Computed values

Compound, Space group, Functional, Energy spacing of the two uppermost valence bands [eV]
C17H14O6S, P-1, r²SCAN+rVV10, 0.00
CaZn3O4, Amm2, r2SCAN, 0.00